PBEsol predicts that B2 RhAl (No. 221) has a bulk modulus of 213 GPa.
PET-OMAD-S (machine-learned potential) gives CsLiTe (No. 129) a bulk modulus of 16 GPa.
HSE06 predicts that Ca3GeF2 (No. 63) has a bulk modulus of 45 GPa.
r2SCAN predicts that MnW5Si2 (No. 115) has a bulk modulus of 292 GPa.
HSE06 gives La2Cu2Al5Ga (No. 38) a bulk modulus of 84 GPa.
PET-OMat-S (machine-learned potential) gives Ba3SrSi2S8 (No. 5) a bulk modulus of 30 GPa.
r2SCAN gives MgScIrCu (F-43m) a bulk modulus of 125 GPa.
PET-OMat-S+D3(BJ) (machine-learned potential) predicts that Al3As3Si3SeS2 (No. 157) has a bulk modulus of 37 GPa.